## thermal ALD growth of Mo on the Mo(110) surface by alternating pulses of CpMo(η3-allyl)(CO)2 and H₂, doses: 10 Pa for 2 s then 100 Pa for 10 s, with 5 s purges
a mean-field microkinetic model on r²SCAN+rVV10//rev-vdW-DF2 (worse than guessing on published processes) results
remark: this model missed its lab check; the precursor already loosens a ligand as it lands; the model has no sink for the precursor's carbon, so any that stays limits growth; no growth of Mo, with solid MoC favoured; that may be false, as this functional puts deposition too far uphill
net growth per cycle (GPC) of Mo at 200 °C: 0.00 atoms/nm²
net growth per cycle (GPC) of Mo at 300 °C: 0.00 atoms/nm²
net growth per cycle (GPC) of Mo at 400 °C: 0.025 atoms/nm²